| compound | space group | method | result |
|---|---|---|---|
| Sr2BiScO6 | No. 14 | r²SCAN | electron mass (at 6° from the normal to the ab plane) 0.65 m_e; electron mass (along b) 0.68 m_e; electron mass (at 6° from a) 0.73 m_e |
| SrIrSb | No. 12 | r2SCAN+rVV10 | volume 26.0 Å³/atom |
| CaRh2Bi2 | No. 11 | r²SCAN | electrons per atom (filled shells, Rh 4d) 8.6; band centre from the Fermi level (filled shells, Rh 4d) -2.20 eV; electrons per atom (filled shells, Bi 6s) 1.7; band centre from the Fermi level (filled shells, Bi 6s) -11.46 eV; electrons per atom (filled shells, Bi 6p) 3.4; band centre from the Fermi level (filled shells, Bi 6p) -3.45 eV |
| LiCu2Si | No. 225 | r²SCAN | bulk modulus 117 GPa |
| HfTi3Cu2 | No. 99 | r²SCAN | bulk modulus 131 GPa |
| Ni2CuAuN | No. 123 | r²SCAN | absorption of a small sphere in water (400 to 700 nm) 16 μm²/μm³; absorption of a small sphere in water (700 to 1350 nm) 7.1 μm²/μm³ |
| KTl2Br4 | P2/m | r2SCAN+rVV10 | net magnetic moment 0.00 μB/atom |
| CsCuAm2S4 | No. 63 | r2SCAN+rVV10 | formation energy -1.68 eV/atom |